Al1 Hf1 Pd14 (P4/mmm), neutral palladium vacancy (site 5 of 5), 32-site supercell | DFT (r2SCAN) | average DOS within approximately ±0.4 eV of the Fermi level 0.871 states/eV per atom
Ag1 Sc2 Zn1 (Pmma) | hybrid DFT (HSE06) | average DOS within approximately ±0.4 eV of the Fermi level 0.525 states/eV per atom
O4 Pt1 Rb3 (I4/mmm), neutral oxygen vacancy, 32-site supercell | r2SCAN+rVV10 | average DOS within approximately ±0.4 eV of the Fermi level 0.752 states/eV per atom
Nb1 Ti1 V1 (P4/nmm), neutral niobium vacancy, 24-site supercell | r2SCAN+D3(BJ)-ATM | average DOS within approximately ±0.4 eV of the Fermi level 1.370 states/eV per atom